Relaxed structures from a DFT study of Al(N(CH3)2)3 adsorbed on Al-terminated θ-CuAl2(001) precovered with 3.3 (Cp) per nm²

They can include metastable forms and reference structures, such as a clean host or a free molecule. Learned potentials proposed many of the starting structures, and made any amorphous part.

A slab (Al81C36Cu30H48N3), relaxed in rev-vdW-DF2 with the first 60 atoms held:
198
Lattice="13.5152 0 0 0 13.5152 0 0 0 27.5" pbc="T T F"
Al 2.275 0.068 6
Al 5.474 0.428 6
Al 13.447 2.275 6
Al 3.131 2.635 6
Al 7.681 2.771 6
Al 10.88 3.131 6
Al 5.338 4.978 6
Al 8.537 5.338 6
Al 13.087 5.474 6
Al 2.771 5.834 6
Al 10.744 7.681 6
Al 0.428 8.041 6
Al 4.978 8.177 6
Al 8.177 8.537 6
Al 2.635 10.384 6
Al 5.834 10.744 6
Al 10.384 10.88 6
Al 0.068 11.24 6
Al 8.041 13.087 6
Al 11.24 13.447 6
Cu 0 0 7.218
Cu 9.461 1.352 7.218
Cu 5.406 2.703 7.218
Cu 1.352 4.055 7.218
Cu 10.812 5.406 7.218
Cu 6.758 6.758 7.218
Cu 2.703 8.109 7.218
Cu 12.164 9.461 7.218
Cu 8.109 10.812 7.218
Cu 4.055 12.164 7.218
Al 3.987 0.924 8.435
Al 7.186 1.284 8.435
Al 11.736 1.419 8.435
Al 1.419 1.779 8.435
Al 9.393 3.627 8.435
Al 12.591 3.987 8.435
Al 3.627 4.122 8.435
Al 6.826 4.482 8.435
Al 1.284 6.33 8.435
Al 4.482 6.69 8.435
Al 9.033 6.826 8.435
Al 12.232 7.186 8.435
Al 6.69 9.033 8.435
Al 9.889 9.393 8.435
Al 0.924 9.529 8.435
Al 4.122 9.889 8.435
Al 12.096 11.736 8.435
Al 1.779 12.096 8.435
Al 6.33 12.232 8.435
Al 9.529 12.591 8.435
Cu 0 0 9.653
Cu 9.461 1.352 9.653
Cu 5.406 2.703 9.653
Cu 1.352 4.055 9.653
Cu 10.812 5.406 9.653
Cu 6.758 6.758 9.653
Cu 2.703 8.109 9.653
Cu 12.164 9.461 9.653
Cu 8.109 10.812 9.653
Cu 4.055 12.164 9.653
Al 2.308 0.07 10.802
Al 13.439 2.254 10.844
Al 7.675 2.756 10.793
Al 5.313 4.955 10.767
Al 8.529 5.287 10.759
Al 13.099 5.439 10.823
Al 2.77 5.806 10.831
Al 0.442 7.999 10.78
Al 5.838 10.736 10.821
Al 10.429 10.938 10.832
Al 0.168 11.191 10.802
Al 5.463 0.439 10.949
Al 3.139 2.617 10.85
Al 10.883 3.125 10.875
Al 10.701 7.666 10.907
Al 4.983 8.205 10.861
Al 8.159 8.538 10.931
Al 2.684 10.347 10.931
Al 7.993 13.127 10.874
Al 11.268 13.485 10.936
Cu 6.741 6.718 12.037
Cu 9.474 1.419 12.125
Cu 1.367 4.018 12.113
Cu 2.725 8.049 12.149
Cu 12.218 9.379 12.101
Cu 8.116 10.822 12.129
Cu 4.081 12.165 12.062
Cu 0.04 13.452 12.139
Cu 5.357 2.688 12.179
Cu 10.8 5.357 12.161
Al 6.937 4.456 13.009
Al 4.51 6.483 12.991
Al 12.442 6.992 13.018
Al 1.553 1.687 13.073
Al 12.603 3.837 13.092
Al 9.957 9.491 13.122
Al 9.571 12.598 13.066
Al 8.915 6.539 13.184
Al 12.405 11.557 13.183
Al 1.919 12.179 13.226
Al 11.762 1.347 13.33
Al 7.329 1.669 13.301
Al 6.689 8.972 13.259
Al 4.147 9.881 13.253
Al 6.251 11.969 13.272
Al 4.092 0.826 13.438
Al 3.53 3.955 13.364
Al 1.511 6.128 13.391
Al 0.797 8.92 13.396
Al 9.564 3.64 13.55
C 8.793 7.667 14.869
C 10.56 12.641 14.876
C 2.075 11.057 14.957
C 6.205 13.051 14.993
C 11.161 0.511 15.143
C 7.193 0.723 15.119
C 7.415 8.275 15.126
C 9.745 8.853 15.074
C 11.767 11.708 15.113
C 1.126 9.859 15.194
C 3.462 10.412 15.154
C 4.85 0.235 15.281
H 8.221 0.423 15.376
H 6.624 7.576 15.437
H 10.762 8.583 15.401
H 11.522 10.689 15.439
H 10.444 1.252 15.503
C 3.152 4.262 15.508
C 2.39 5.515 15.544
H 4.252 11.092 15.499
H 2.85 6.503 15.595
H 9.012 6.895 15.633
H 0.128 10.109 15.574
H 9.764 12.428 15.623
H 9.161 2.514 15.704
C 9.6 3.522 15.669
H 4.223 4.232 15.741
H 4.061 13.088 15.671
H 1.925 11.807 15.768
H 6.427 12.345 15.829
H 11.79 3.034 15.924
C 2.246 3.24 15.941
C 8.991 9.791 15.919
C 12.33 0.282 15.988
C 1.081 5.199 15.97
C 1.9 8.927 16.037
C 3.224 9.236 16.005
C 7.669 9.454 15.953
C 12.678 12.475 15.987
C 6.539 1.634 16.09
H 2.495 2.187 16.065
H 0.268 5.912 16.111
C 5.216 1.352 16.177
C 10.964 3.691 16.177
C 0.993 3.804 16.176
H 7.748 4.706 16.242
C 8.824 4.566 16.345
H 9.417 10.667 16.409
H 0.091 12.078 16.397
H 12.9 1.071 16.483
H 0.106 3.267 16.497
H 4.02 8.676 16.503
H 6.891 10.023 16.469
H 7.048 2.446 16.611
H 1.456 8.079 16.561
H 4.507 1.896 16.803
C 11.007 4.791 17.002
C 9.673 5.319 17.123
H 12.581 9.015 17.358
H 11.888 5.189 17.505
H 8.836 0.319 17.572
H 9.391 6.173 17.74
H 11.004 9.784 17.688
H 1.281 0.996 17.877
H 10.388 1.151 17.885
C 11.966 9.512 18.143
H 1.409 12.753 18.174
C 9.659 0.443 18.308
H 8.493 11.534 18.521
C 1.095 0.192 18.626
Al 12.054 12.376 18.556
N 10.28 12.691 18.638
H 1.1 9.896 18.686
N 12.621 10.668 18.714
H 11.759 8.738 18.913
H 12.881 2.255 18.982
N 13.229 0.146 19.054
H 9.208 0.927 19.201
C 9.325 11.766 19.221
C 0.342 10.307 19.386
H 1.78 0.394 19.475
H 9.81 10.819 19.496
C 12.819 1.389 19.678
H 0.78 11.179 19.891
H 11.782 1.323 20.036
H 8.859 12.185 20.137
H 0.162 9.532 20.159
H 13.462 1.634 20.547

A slab (Al81C36Cu30H48N3), relaxed in rev-vdW-DF2 with the first 60 atoms held:
198
Lattice="13.5152 0 0 0 13.5152 0 0 0 27.5" pbc="T T F"
Al 2.275 0.068 6
Al 5.474 0.428 6
Al 13.447 2.275 6
Al 3.131 2.635 6
Al 7.681 2.771 6
Al 10.88 3.131 6
Al 5.338 4.978 6
Al 8.537 5.338 6
Al 13.087 5.474 6
Al 2.771 5.834 6
Al 10.744 7.681 6
Al 0.428 8.041 6
Al 4.978 8.177 6
Al 8.177 8.537 6
Al 2.635 10.384 6
Al 5.834 10.744 6
Al 10.384 10.88 6
Al 0.068 11.24 6
Al 8.041 13.087 6
Al 11.24 13.447 6
Cu 0 0 7.218
Cu 9.461 1.352 7.218
Cu 5.406 2.703 7.218
Cu 1.352 4.055 7.218
Cu 10.812 5.406 7.218
Cu 6.758 6.758 7.218
Cu 2.703 8.109 7.218
Cu 12.164 9.461 7.218
Cu 8.109 10.812 7.218
Cu 4.055 12.164 7.218
Al 3.987 0.924 8.435
Al 7.186 1.284 8.435
Al 11.736 1.419 8.435
Al 1.419 1.779 8.435
Al 9.393 3.627 8.435
Al 12.591 3.987 8.435
Al 3.627 4.122 8.435
Al 6.826 4.482 8.435
Al 1.284 6.33 8.435
Al 4.482 6.69 8.435
Al 9.033 6.826 8.435
Al 12.232 7.186 8.435
Al 6.69 9.033 8.435
Al 9.889 9.393 8.435
Al 0.924 9.529 8.435
Al 4.122 9.889 8.435
Al 12.096 11.736 8.435
Al 1.779 12.096 8.435
Al 6.33 12.232 8.435
Al 9.529 12.591 8.435
Cu 0 0 9.653
Cu 9.461 1.352 9.653
Cu 5.406 2.703 9.653
Cu 1.352 4.055 9.653
Cu 10.812 5.406 9.653
Cu 6.758 6.758 9.653
Cu 2.703 8.109 9.653
Cu 12.164 9.461 9.653
Cu 8.109 10.812 9.653
Cu 4.055 12.164 9.653
Al 2.299 0.066 10.801
Al 13.449 2.251 10.823
Al 7.663 2.782 10.776
Al 10.907 3.104 10.827
Al 5.333 4.973 10.765
Al 13.106 5.456 10.843
Al 2.79 5.813 10.841
Al 10.686 7.668 10.76
Al 0.437 8.001 10.763
Al 5.829 10.735 10.813
Al 0.153 11.197 10.841
Al 5.453 0.423 10.943
Al 3.131 2.615 10.853
Al 8.542 5.315 10.857
Al 4.999 8.205 10.878
Al 8.115 8.554 10.882
Al 10.4 10.916 10.9
Al 7.974 13.109 10.861
Al 2.682 10.333 10.957
Al 11.243 13.478 10.954
Cu 9.43 1.415 12.095
Cu 1.37 4.03 12.11
Cu 10.838 5.342 12.105
Cu 12.176 9.409 12.081
Cu 4.066 12.135 12.081
Cu 0.005 13.482 12.142
Cu 5.327 2.665 12.157
Cu 6.841 6.792 12.166
Cu 2.745 8.05 12.169
Cu 8.114 10.785 12.156
Al 6.816 4.467 13.013
Al 4.554 6.516 13.019
Al 12.285 7.08 13.043
Al 9.862 9.1 12.988
Al 1.518 1.709 13.072
Al 12.593 3.788 13.055
Al 9.429 12.644 13.107
Al 12.271 11.623 13.161
Al 1.873 12.21 13.219
Al 7.311 1.737 13.319
Al 9.483 3.646 13.298
Al 1.369 6.175 13.302
Al 0.758 8.95 13.315
Al 6.241 11.956 13.286
Al 4.051 0.823 13.398
Al 11.682 1.337 13.375
Al 3.542 4.001 13.357
Al 9.108 6.573 13.352
Al 4.151 9.869 13.361
Al 6.791 9.02 13.514
C 1.924 11.096 14.946
C 10.337 12.72 14.919
C 6.183 13.125 14.965
C 7.138 0.814 15.145
C 0.928 9.927 15.094
C 11.538 11.766 15.088
C 10.985 0.581 15.184
C 3.272 10.408 15.217
C 4.808 0.244 15.253
H 8.135 7.9 15.316
H 8.16 0.541 15.443
H 13.424 10.197 15.385
H 11.273 10.73 15.359
H 10.282 1.352 15.536
C 9.416 4.125 15.475
C 3.172 4.16 15.517
C 8.952 5.517 15.519
C 7.424 8.704 15.51
C 2.544 5.468 15.58
H 7.896 5.788 15.596
H 3.072 6.421 15.576
H 4.083 11.039 15.608
H 4.037 13.062 15.613
H 8.736 3.291 15.671
H 8.864 10.444 15.704
H 1.728 11.843 15.747
H 9.591 12.504 15.717
C 2.136 3.21 15.842
H 4.225 4.008 15.779
C 1.18 5.282 15.846
H 6.408 12.385 15.763
H 2.279 2.136 15.957
C 0.932 3.887 15.996
C 10.759 4.137 15.957
H 0.451 6.076 15.983
C 10.029 6.294 16.01
C 1.612 8.947 15.969
C 2.957 9.217 16.001
C 7.95 9.958 16.043
C 12.45 12.479 16.006
C 12.125 0.283 16.066
C 6.424 1.702 16.092
H 11.37 3.248 16.098
C 5.11 1.368 16.156
H 13.483 3.432 16.206
C 11.139 5.454 16.23
H 10.005 7.367 16.201
H 5.647 7.497 16.22
H 1.149 8.018 16.305
C 6.24 8.408 16.313
H 3.71 8.585 16.463
H 13.303 12.027 16.514
H 12.681 1.033 16.635
H 6.885 2.537 16.623
H 12.105 5.781 16.599
H 4.366 1.877 16.768
H 12.208 8.537 16.88
C 7.094 10.406 17.027
C 6.032 9.452 17.189
H 12.334 10.208 17.507
H 7.203 11.326 17.602
H 2.494 13.099 17.577
C 12.307 9.152 17.811
H 3.536 11.668 17.828
H 5.197 9.555 17.882
H 2.732 6.968 18.123
C 2.725 12.263 18.276
H 13.318 6.673 18.402
H 11.374 8.995 18.389
Al 1.57 9.638 18.464
N 1.562 11.444 18.544
H 4.413 7.293 18.636
N 13.473 8.806 18.592
H 0.175 13.062 18.608
C 3.346 7.398 18.931
C 13.361 7.48 19.17
N 2.987 8.776 19.191
C 0.517 12.197 19.214
H 3.127 12.733 19.2
H 13.157 11.561 19.415
H 3.203 6.752 19.824
H 0.7 7.267 19.826
H 12.436 7.387 19.772
H 4.846 9.306 20.093
H 0.866 12.608 20.185
C 3.754 9.343 20.285
H 3.475 10.395 20.448
H 3.581 8.797 21.237

A slab (Al81C36Cu30H48N3), relaxed in rev-vdW-DF2 with the first 60 atoms held:
198
Lattice="13.5152 0 0 0 13.5152 0 0 0 27.5" pbc="T T F"
Al 2.275 0.068 6
Al 5.474 0.428 6
Al 13.447 2.275 6
Al 3.131 2.635 6
Al 7.681 2.771 6
Al 10.88 3.131 6
Al 5.338 4.978 6
Al 8.537 5.338 6
Al 13.087 5.474 6
Al 2.771 5.834 6
Al 10.744 7.681 6
Al 0.428 8.041 6
Al 4.978 8.177 6
Al 8.177 8.537 6
Al 2.635 10.384 6
Al 5.834 10.744 6
Al 10.384 10.88 6
Al 0.068 11.24 6
Al 8.041 13.087 6
Al 11.24 13.447 6
Cu 0 0 7.218
Cu 9.461 1.352 7.218
Cu 5.406 2.703 7.218
Cu 1.352 4.055 7.218
Cu 10.812 5.406 7.218
Cu 6.758 6.758 7.218
Cu 2.703 8.109 7.218
Cu 12.164 9.461 7.218
Cu 8.109 10.812 7.218
Cu 4.055 12.164 7.218
Al 3.987 0.924 8.435
Al 7.186 1.284 8.435
Al 11.736 1.419 8.435
Al 1.419 1.779 8.435
Al 9.393 3.627 8.435
Al 12.591 3.987 8.435
Al 3.627 4.122 8.435
Al 6.826 4.482 8.435
Al 1.284 6.33 8.435
Al 4.482 6.69 8.435
Al 9.033 6.826 8.435
Al 12.232 7.186 8.435
Al 6.69 9.033 8.435
Al 9.889 9.393 8.435
Al 0.924 9.529 8.435
Al 4.122 9.889 8.435
Al 12.096 11.736 8.435
Al 1.779 12.096 8.435
Al 6.33 12.232 8.435
Al 9.529 12.591 8.435
Cu 0 0 9.653
Cu 9.461 1.352 9.653
Cu 5.406 2.703 9.653
Cu 1.352 4.055 9.653
Cu 10.812 5.406 9.653
Cu 6.758 6.758 9.653
Cu 2.703 8.109 9.653
Cu 12.164 9.461 9.653
Cu 8.109 10.812 9.653
Cu 4.055 12.164 9.653
Al 2.304 0.077 10.773
Al 3.132 2.63 10.78
Al 7.669 2.788 10.791
Al 13.093 5.484 10.789
Al 10.707 7.692 10.804
Al 0.457 8.01 10.786
Al 5.009 8.203 10.807
Al 8.176 8.572 10.847
Al 5.841 10.745 10.81
Al 0.168 11.192 10.847
Al 13.384 2.296 10.871
Al 10.827 3.152 10.934
Al 5.373 5.005 10.945
Al 8.54 5.321 10.882
Al 2.812 5.819 10.894
Al 7.98 13.095 10.85
Al 11.207 13.365 10.855
Al 5.473 0.471 10.957
Al 2.699 10.353 10.967
Al 10.38 10.81 10.971
Cu 6.834 6.804 12.021
Cu 9.412 1.353 12.052
Cu 1.336 4.052 12.102
Cu 12.22 9.405 12.065
Cu 4.107 12.187 12.073
Cu 0.016 13.482 12.127
Cu 5.363 2.763 12.191
Cu 10.779 5.405 12.157
Cu 2.764 8.058 12.19
Cu 8.127 10.804 12.171
Al 11.711 1.409 13.028
Al 1.605 1.661 12.981
Al 12.329 7.155 13.047
Al 12.225 11.652 13.11
Al 9.045 6.906 13.177
Al 1.926 12.281 13.218
Al 9.379 12.687 13.183
Al 7.334 1.804 13.324
Al 12.729 4.429 13.305
Al 6.859 4.6 13.311
Al 4.792 7.156 13.341
Al 0.817 9.11 13.324
Al 4.166 9.945 13.327
Al 6.273 12.018 13.263
Al 9.469 3.578 13.386
Al 3.397 3.704 13.357
Al 1.452 6.227 13.365
Al 6.877 9.006 13.369
Al 10.003 9.403 13.365
Al 4.15 0.856 13.473
C 11.607 2.257 14.856
C 11.333 11.543 14.922
C 2.046 11.219 14.955
C 6.244 13.103 14.988
C 7.223 0.784 15.093
C 12.542 3.457 15.081
C 1.054 10.048 15.144
C 10.139 12.51 15.099
C 10.23 2.851 15.221
C 6.588 5.562 15.151
C 5.726 6.858 15.155
C 10.677 10.167 15.19
C 3.412 10.53 15.186
C 4.894 0.28 15.314
H 8.258 0.503 15.319
H 0.066 3.178 15.293
C 3.34 4.56 15.311
H 2.967 6.803 15.29
C 6.747 8.029 15.263
H 10.426 0.013 15.397
H 4.431 4.623 15.373
C 2.545 5.803 15.405
H 9.476 2.115 15.532
C 7.953 6.021 15.473
H 11.377 9.386 15.532
H 0.051 10.341 15.485
H 11.868 1.471 15.603
C 8.03 7.388 15.563
H 4.206 11.188 15.567
H 8.789 5.358 15.687
H 12.081 11.757 15.724
H 4.117 13.127 15.714
H 6.251 4.776 15.849
H 1.885 11.954 15.774
H 6.482 12.388 15.811
H 8.928 7.92 15.876
H 6.459 8.847 15.944
H 5.031 6.867 16.01
C 1.769 9.105 16.03
C 3.1 9.376 16.047
C 9.252 11.805 16.048
C 6.601 1.674 16.1
C 11.856 4.267 16.109
C 9.563 10.487 16.104
C 5.286 1.378 16.231
C 2.656 3.609 16.157
C 10.555 3.892 16.21
H 2.942 2.571 16.29
C 1.476 5.543 16.284
H 0.393 1.112 16.423
H 1.284 8.277 16.547
H 7.13 2.48 16.614
H 0.711 6.265 16.566
H 3.853 8.801 16.59
H 8.429 12.272 16.59
C 1.541 4.206 16.727
H 12.313 5.084 16.668
H 9.022 9.761 16.713
H 0.509 12.9 16.84
H 4.609 1.887 16.914
H 9.842 4.319 16.916
C 0.456 0.396 17.271
H 0.83 3.719 17.389
H 1.423 0.594 17.786
H 12.306 9.103 17.855
H 10.019 1.314 18
H 8.468 0.431 18.063
H 12.525 2.608 18.064
N 12.843 0.501 18.17
H 0.966 10.32 18.262
H 10.795 9.861 18.416
C 9.381 0.686 18.642
Al 11.773 12.641 18.6
C 11.86 9.737 18.652
N 12.524 11.02 18.746
C 12.743 1.807 18.797
C 0.425 10.874 19.054
N 10.09 13.013 19.079
H 8.389 11.742 19.231
H 0.905 11.857 19.166
H 0.171 2.073 19.32
H 9.048 1.304 19.501
H 11.936 1.82 19.546
H 11.941 9.164 19.599
C 9.24 12.119 19.838
H 0.573 10.319 20.003
H 9.807 11.249 20.201
H 8.804 12.627 20.722

A slab (Al81C36Cu30H48N3), relaxed in rev-vdW-DF2 with the first 60 atoms held:
198
Lattice="13.5152 0 0 0 13.5152 0 0 0 27.5" pbc="T T F"
Al 2.275 0.068 6
Al 5.474 0.428 6
Al 13.447 2.275 6
Al 3.131 2.635 6
Al 7.681 2.771 6
Al 10.88 3.131 6
Al 5.338 4.978 6
Al 8.537 5.338 6
Al 13.087 5.474 6
Al 2.771 5.834 6
Al 10.744 7.681 6
Al 0.428 8.041 6
Al 4.978 8.177 6
Al 8.177 8.537 6
Al 2.635 10.384 6
Al 5.834 10.744 6
Al 10.384 10.88 6
Al 0.068 11.24 6
Al 8.041 13.087 6
Al 11.24 13.447 6
Cu 0 0 7.218
Cu 9.461 1.352 7.218
Cu 5.406 2.703 7.218
Cu 1.352 4.055 7.218
Cu 10.812 5.406 7.218
Cu 6.758 6.758 7.218
Cu 2.703 8.109 7.218
Cu 12.164 9.461 7.218
Cu 8.109 10.812 7.218
Cu 4.055 12.164 7.218
Al 3.987 0.924 8.435
Al 7.186 1.284 8.435
Al 11.736 1.419 8.435
Al 1.419 1.779 8.435
Al 9.393 3.627 8.435
Al 12.591 3.987 8.435
Al 3.627 4.122 8.435
Al 6.826 4.482 8.435
Al 1.284 6.33 8.435
Al 4.482 6.69 8.435
Al 9.033 6.826 8.435
Al 12.232 7.186 8.435
Al 6.69 9.033 8.435
Al 9.889 9.393 8.435
Al 0.924 9.529 8.435
Al 4.122 9.889 8.435
Al 12.096 11.736 8.435
Al 1.779 12.096 8.435
Al 6.33 12.232 8.435
Al 9.529 12.591 8.435
Cu 0 0 9.653
Cu 9.461 1.352 9.653
Cu 5.406 2.703 9.653
Cu 1.352 4.055 9.653
Cu 10.812 5.406 9.653
Cu 6.758 6.758 9.653
Cu 2.703 8.109 9.653
Cu 12.164 9.461 9.653
Cu 8.109 10.812 9.653
Cu 4.055 12.164 9.653
Al 2.302 0.076 10.795
Al 13.452 2.254 10.824
Al 7.663 2.78 10.779
Al 10.909 3.105 10.825
Al 5.335 4.974 10.774
Al 13.109 5.456 10.842
Al 2.791 5.815 10.843
Al 10.688 7.667 10.762
Al 0.436 8.003 10.763
Al 5.829 10.734 10.828
Al 0.156 11.196 10.835
Al 5.456 0.429 10.943
Al 3.136 2.624 10.858
Al 8.547 5.311 10.856
Al 4.996 8.203 10.868
Al 8.116 8.553 10.889
Al 2.683 10.341 10.943
Al 10.392 10.911 10.905
Al 7.975 13.106 10.857
Al 11.241 13.472 10.954
Cu 9.433 1.413 12.096
Cu 1.376 4.038 12.115
Cu 10.843 5.343 12.103
Cu 12.181 9.406 12.079
Cu 4.071 12.149 12.076
Cu 0.01 13.487 12.138
Cu 5.333 2.67 12.158
Cu 6.846 6.779 12.159
Cu 2.73 8.053 12.157
Cu 8.101 10.774 12.173
Al 6.832 4.464 13.018
Al 4.557 6.549 13.028
Al 12.295 7.077 13.041
Al 9.867 9.104 12.995
Al 1.528 1.713 13.069
Al 12.598 3.79 13.056
Al 12.257 11.63 13.128
Al 9.405 12.645 13.119
Al 1.878 12.21 13.205
Al 7.318 1.75 13.328
Al 9.502 3.645 13.309
Al 1.385 6.18 13.322
Al 0.761 8.954 13.328
Al 4.138 9.868 13.321
Al 6.238 11.977 13.295
Al 4.058 0.826 13.41
Al 11.683 1.34 13.357
Al 3.558 4.021 13.351
Al 9.117 6.575 13.355
Al 6.725 8.983 13.49
C 1.948 11.103 14.936
C 10.326 12.724 14.923
C 11.532 11.768 15.05
C 6.188 13.13 14.988
C 7.14 0.828 15.148
C 0.945 9.948 15.117
C 10.983 0.582 15.173
H 8.332 8.273 15.214
C 3.293 10.404 15.19
C 4.809 0.253 15.266
H 11.27 10.734 15.32
H 13.439 10.206 15.413
H 8.162 0.557 15.451
H 10.299 1.366 15.527
C 9.466 4.145 15.48
C 3.206 4.165 15.514
C 9.004 5.538 15.511
C 7.36 8.715 15.48
C 2.597 5.48 15.595
H 7.952 5.817 15.586
H 3.134 6.428 15.601
H 4.108 11.031 15.576
H 4.043 13.07 15.638
H 8.786 3.315 15.694
H 1.788 11.863 15.737
H 9.604 12.508 15.744
C 2.158 3.225 15.834
H 4.258 3.994 15.768
H 8.066 10.836 15.84
H 6.41 12.414 15.809
H 2.288 2.149 15.941
C 1.23 5.31 15.858
C 12.151 0.295 16.007
C 0.964 3.916 15.997
C 10.808 4.161 15.969
H 0.518 6.116 16.012
C 10.077 6.318 16.003
C 1.637 8.964 15.961
C 2.975 9.216 15.98
C 12.467 12.476 15.954
C 6.426 1.718 16.096
H 11.418 3.273 16.119
H 6.179 6.868 16.103
C 5.114 1.381 16.167
H 13.511 3.472 16.21
C 11.187 5.481 16.235
H 10.049 7.392 16.186
C 7.42 10.015 16.15
C 6.444 7.909 16.292
H 13.396 12.054 16.33
H 1.143 8.12 16.442
H 12.764 1.051 16.507
H 3.732 8.607 16.467
H 6.889 2.555 16.624
H 12.153 5.809 16.608
H 4.372 1.89 16.782
H 11.44 9.184 16.99
C 6.558 10 17.223
C 5.969 8.691 17.319
H 10.067 10.298 17.273
H 9.078 1.353 17.536
C 10.895 9.77 17.771
H 1.327 0.426 17.916
H 6.357 10.83 17.901
H 8.078 12.643 18.048
H 10.735 1.704 18.099
H 5.258 8.383 18.086
H 1.077 12.184 18.149
C 9.809 1.166 18.352
H 0 9.455 18.409
Al 11.679 12.491 18.416
H 10.442 9.024 18.459
N 11.768 10.683 18.469
N 10.053 13.268 18.543
C 0.963 13.166 18.634
C 8.829 12.559 18.863
H 9.024 11.491 19.036
C 12.853 9.982 19.131
N 13.115 13.396 19.059
H 13.266 2.009 19.232
H 9.388 1.64 19.264
H 1.664 13.186 19.493
H 13.472 10.679 19.712
C 12.996 1.105 19.826
H 12.465 9.214 19.83
H 8.349 12.966 19.777
H 11.969 1.239 20.193
H 0.154 1.095 20.706

A slab (Al81C36Cu30H48N3), relaxed in rev-vdW-DF2 with the first 60 atoms held:
198
Lattice="13.5152 0 0 0 13.5152 0 0 0 27.5" pbc="T T F"
Al 2.275 0.068 6
Al 5.474 0.428 6
Al 13.447 2.275 6
Al 3.131 2.635 6
Al 7.681 2.771 6
Al 10.88 3.131 6
Al 5.338 4.978 6
Al 8.537 5.338 6
Al 13.087 5.474 6
Al 2.771 5.834 6
Al 10.744 7.681 6
Al 0.428 8.041 6
Al 4.978 8.177 6
Al 8.177 8.537 6
Al 2.635 10.384 6
Al 5.834 10.744 6
Al 10.384 10.88 6
Al 0.068 11.24 6
Al 8.041 13.087 6
Al 11.24 13.447 6
Cu 0 0 7.218
Cu 9.461 1.352 7.218
Cu 5.406 2.703 7.218
Cu 1.352 4.055 7.218
Cu 10.812 5.406 7.218
Cu 6.758 6.758 7.218
Cu 2.703 8.109 7.218
Cu 12.164 9.461 7.218
Cu 8.109 10.812 7.218
Cu 4.055 12.164 7.218
Al 3.987 0.924 8.435
Al 7.186 1.284 8.435
Al 11.736 1.42 8.435
Al 1.42 1.779 8.435
Al 9.393 3.627 8.435
Al 12.592 3.987 8.435
Al 3.627 4.122 8.435
Al 6.826 4.482 8.435
Al 1.284 6.33 8.435
Al 4.482 6.69 8.435
Al 9.033 6.826 8.435
Al 12.232 7.186 8.435
Al 6.69 9.033 8.435
Al 9.888 9.393 8.435
Al 0.924 9.529 8.435
Al 4.122 9.888 8.435
Al 12.096 11.736 8.435
Al 1.779 12.096 8.435
Al 6.33 12.232 8.435
Al 9.529 12.592 8.435
Cu 0 0 9.653
Cu 9.461 1.352 9.653
Cu 5.406 2.703 9.653
Cu 1.352 4.055 9.653
Cu 10.812 5.406 9.653
Cu 6.758 6.758 9.653
Cu 2.703 8.109 9.653
Cu 12.164 9.461 9.653
Cu 8.109 10.812 9.653
Cu 4.055 12.164 9.653
Al 0.42 7.975 10.733
Al 2.315 0.108 10.788
Al 13.45 2.253 10.824
Al 7.668 2.788 10.769
Al 10.91 3.104 10.823
Al 5.335 4.972 10.766
Al 13.1 5.439 10.848
Al 2.797 5.808 10.836
Al 10.696 7.666 10.775
Al 5.009 8.186 10.833
Al 5.842 10.736 10.795
Al 0.12 11.197 10.826
Al 3.14 2.638 10.851
Al 8.551 5.316 10.859
Al 8.136 8.548 10.871
Al 2.645 10.345 10.875
Al 10.387 10.915 10.913
Al 7.969 13.109 10.852
Al 5.454 0.427 10.954
Al 11.243 13.472 10.958
Cu 9.434 1.416 12.09
Cu 1.369 4.033 12.104
Cu 10.84 5.345 12.109
Cu 12.175 9.412 12.098
Cu 4.066 12.137 12.084
Cu 5.332 2.677 12.153
Cu 6.845 6.787 12.167
Cu 2.739 8.059 12.16
Cu 8.095 10.769 12.174
Cu 0.019 13.485 12.154
Al 6.842 4.457 13.001
Al 4.549 6.494 13
Al 12.3 7.085 13.043
Al 9.853 9.098 12.996
Al 1.833 11.992 13.037
Al 1.53 1.719 13.066
Al 12.594 3.785 13.059
Al 4.321 9.801 13.072
Al 12.227 11.65 13.134
Al 9.386 12.65 13.11
Al 7.311 1.735 13.31
Al 9.497 3.642 13.303
Al 1.362 6.185 13.269
Al 0.786 9.003 13.264
Al 6.232 11.959 13.31
Al 4.041 0.833 13.397
Al 11.679 1.338 13.365
Al 3.532 3.994 13.363
Al 9.108 6.567 13.369
Al 6.827 8.958 13.552
C 10.281 12.74 14.919
C 6.168 13.13 14.991
C 7.127 0.827 15.135
C 1.805 11.152 15.112
C 11.491 11.788 15.058
C 10.935 0.601 15.171
C 4.79 0.268 15.251
C 0.815 10.076 15.274
H 11.213 10.757 15.33
H 8.145 0.554 15.446
H 8.355 8.248 15.379
H 13.258 10.215 15.383
H 1.562 12.176 15.429
H 10.242 1.386 15.505
C 9.429 4.138 15.482
C 3.156 4.168 15.52
C 8.983 5.538 15.511
C 3.071 10.558 15.475
C 2.513 5.468 15.59
H 7.932 5.824 15.576
H 3.039 6.422 15.587
C 7.371 8.695 15.567
H 4.018 11.087 15.565
H 4.02 13.099 15.64
H 8.733 3.315 15.668
C 1.501 8.919 15.703
H 9.56 12.524 15.742
C 2.132 3.205 15.846
H 4.211 4.027 15.781
C 2.882 9.214 15.791
H 6.386 12.432 15.826
C 1.154 5.265 15.863
H 8.035 10.831 15.919
C 12.076 0.317 16.04
H 2.289 2.134 15.959
C 0.921 3.867 16.006
C 10.756 4.132 16.007
H 0.408 6.044 15.996
C 10.053 6.298 16.042
H 1.026 7.979 15.973
C 12.391 12.5 16.002
C 5.102 1.403 16.144
C 6.416 1.73 16.074
H 6.141 6.864 16.135
H 3.676 8.525 16.064
H 11.352 3.236 16.164
H 13.478 3.401 16.217
H 10.04 7.37 16.231
C 7.36 10.019 16.189
C 11.143 5.444 16.3
C 6.375 7.916 16.305
H 13.304 12.082 16.419
H 12.663 1.071 16.572
H 6.882 2.568 16.598
H 12.1 5.755 16.71
H 4.363 1.921 16.756
H 11.42 9.111 16.949
C 5.787 8.736 17.241
C 6.384 10.041 17.16
H 10.053 10.218 17.284
H 9 1.197 17.616
C 10.891 9.68 17.754
H 6.112 10.896 17.781
H 1.3 0.332 17.911
H 4.997 8.454 17.938
H 10.665 1.584 18.134
H 1.065 12.088 18.148
H 8.052 12.486 18.178
C 9.755 1.032 18.415
H 10.453 8.919 18.434
H 0.001 9.343 18.354
Al 11.662 12.389 18.446
N 11.777 10.58 18.452
C 0.95 13.07 18.634
N 10.029 13.14 18.615
C 8.826 12.414 18.972
C 12.866 9.867 19.091
H 9.04 11.349 19.14
N 13.106 13.29 19.077
H 13.248 1.905 19.236
H 9.349 1.508 19.333
H 1.663 13.095 19.483
H 13.497 10.555 19.672
C 12.989 1.003 19.838
H 12.485 9.092 19.787
H 8.367 12.816 19.899
H 11.965 1.133 20.215
H 0.156 1.002 20.712
